First-principles data

| compound | space group | functional | result |
|---|---|---|---|
| CaMg2La | Fm-3m | HSE06 hybrid DFT | density of states within about 0.2 eV of the Fermi level 0.768 states/eV per atom; mean Fermi velocity 4.116 10⁵ m/s |
| Cd3MgAs8 | No. 21 | PET-OMAD-S (machine-learned potential) | shear modulus (Hill average) 17.11 GPa; Young's modulus (Hill average) 44.90 GPa; highest zone-centre vibration of the computed cell 278.6 cm⁻¹; energy of mixing from CdAs2 and MgAs2 in the I4122 structure 1.535 meV/atom; Poisson's ratio (Hill average) 0.312; longitudinal speed of sound in a polycrystal 3.399 km/s |